PBE predicts that a neutral O vacancy defect (site 2 of 3) in Sn3TiO8 (C222) (periodic cell with 36 atoms) has a calculated widest band gap in the vicinity of the Fermi level of 1.840 eV and a calculated electronic gap between occupied and empty levels of 1.840 eV.
PBEsol gives Al-site Ge (site 2 of 2) in Al2InN3 (Cmc2_1) (substitution level 1/8) (remark: doubtful: it relaxed to a cell whose proportions differ from the given one's by over 8%) a calculated widest band gap in the vicinity of the Fermi level of 1.099 eV and a calculated electronic gap between occupied and empty levels of 0.000 eV.
r2SCAN gives Ga2MoO6 (P42/mnm) a calculated widest band gap in the vicinity of the Fermi level of 0.973 eV and a calculated electronic gap between occupied and empty levels of 0.973 eV.
PBEsol predicts that Ge-site Fe in SnGeSi2O8 (C2) (substitution level 1/4) has a calculated widest band gap in the vicinity of the Fermi level of 0.733 eV and a calculated electronic gap between occupied and empty levels of 0.733 eV.
HSE06@PBE gives InAlPAs (P3m1) a calculated widest band gap in the vicinity of the Fermi level of 1.401 eV and a calculated electronic gap between occupied and empty levels of 1.401 eV.
Experimentally, undoped Mg3P2 (Ia-3) has a band gap of 1.6 eV (approximate value). PBE predicts that a neutral P vacancy (site 2 of 2) in Mg3P2 (Ia-3) (40-atom cell) (remark: doubtful: the moment doesn't fit the electron count, so bands are partly filled on this k-mesh) has a calculated widest band gap in the vicinity of the Fermi level of 1.152 eV and a calculated electronic gap between occupied and empty levels of 0.000 eV.
HSE06 gives a neutral In vacancy defect in InScCdO4 (R3m) (periodic cell with 28 atoms) a calculated widest band gap in the vicinity of the Fermi level of 1.323 eV, a calculated electronic gap between occupied and empty levels of 0.000 eV, a total spin moment per cell of 3 Bohr magnetons and a largest local magnetic moment (spin contribution) of 0.608 Bohr magnetons.
TPSS predicts that WSBr (F-43m) has a calculated widest band gap in the vicinity of the Fermi level of 1.018 eV and a calculated electronic gap between occupied and empty levels of 1.018 eV.
mBJ predicts that a neutral Si-on-Ge antisite (next to 4 Ge) in Ge2Si (Pmn21) (24-atom cell) has a calculated widest band gap in the vicinity of the Fermi level of 1.220 eV and a calculated electronic gap between occupied and empty levels of 1.220 eV.
When Zn0.6Mg0.4O (alloy, wurtzite, P63mc) is measured, the optical gap is 4.35 eV (film, 298 K, approximate, excitonic absorption edge, barrier layers, optical transmittance). PBEsol predicts that Zn-site Ag (site 3 of 3) in Zn3Mg2O5 (Cm) (substitution level 1/9) has a calculated widest band gap in the vicinity of the Fermi level of 1.122 eV and a calculated electronic gap between occupied and empty levels of 0.000 eV.
r2SCAN predicts that a neutral Sn vacancy defect in a sheet of Sn2ZrS6 (periodic cell with 27 atoms) has a calculated widest band gap in the vicinity of the Fermi level of 1.210 eV and a calculated electronic gap between occupied and empty levels of 1.210 eV.
SCAN gives the neutral Sn self-interstitial in SnSi3C4 (P-43m) (periodic cell with 32 atoms) (remark: doubtful: the moment doesn't fit the electron count, so bands are partly filled on this k-mesh) a calculated widest band gap in the vicinity of the Fermi level of 0.930 eV and a calculated electronic gap between occupied and empty levels of 0.000 eV.
HSE06@PBE gives Al3InSb4 (Amm2) a calculated widest band gap in the vicinity of the Fermi level of 1.441 eV and a calculated electronic gap between occupied and empty levels of 1.441 eV.
r2SCAN predicts that Al-site Pb (site 4 of 5) in Al5GaAs6 (Cm) (6.67% Pb doping) has a calculated widest band gap in the vicinity of the Fermi level of 0.644 eV and a calculated electronic gap between occupied and empty levels of 0.000 eV.
r2SCAN predicts that AlGa2Sb3 (P3m1) has a calculated widest band gap in the vicinity of the Fermi level of 0.611 eV and a calculated electronic gap between occupied and empty levels of 0.611 eV.
HSE06 gives Zn18Te17Cl (R3m) a calculated widest band gap in the vicinity of the Fermi level of 1.631 eV, a calculated electronic gap between occupied and empty levels of 0.000 eV and a largest local magnetic moment (spin contribution) of 0.058 Bohr magnetons.